At the a photodiode's simulation (drift-diffusion, with HSE06's gap and carriers and r2SCAN's spectrum) level, RhSbSe (space group Pbca, No. 61) (wavelength: 980, thickness: 1000, diameter: 20, bias: 1, gap: HSE06, bands: hse06) (remark: for evenly absorbed light, since the calculation absorbs none) shows a photodiode 3 dB bandwidth of 14.26 GHz and a photodiode saturation current density of 2515.0 A/cm².